Calculated properties

1. tetragonal V2S (P4/nmm): rVV10 (remark: without LO-TO splitting) highest zone-center phonon frequency 369 cm-1
2. 3R-NbSe2, under biaxial strain of +0.5% in the (0001) plane: rVV10 (remark: without LO-TO splitting) highest zone-center phonon frequency 264 cm-1
3. chalcopyrite CuGaTe2: DFT (PBEsol) (remark: without LO-TO splitting) highest zone-center phonon frequency 205 cm-1
4. L12 Pt3Sn (Pm-3m), under biaxial strain of +0.5% in the (111) plane: MACE-MPA-0 (machine-learned potential) (remark: without LO-TO splitting) highest zone-center phonon frequency 159 cm-1
5. L12 ZrAl3: vdW-DF3-opt2 (remark: without LO-TO splitting) highest zone-center phonon frequency 323 cm-1
6. zinc-blende MgSe: PBEsol+D4 (remark: without LO-TO splitting) highest zone-center phonon frequency 277 cm-1
7. orthorhombic ordered RhCd0.5Zn1.5 (Cmmm): DFT (PBEsol) (remark: without LO-TO splitting) highest zone-center phonon frequency 220 cm-1
8. hexagonal SnHgSe2 (P6_3mc): vdW-DF2 (remark: without LO-TO splitting) highest zone-center phonon frequency 158 cm-1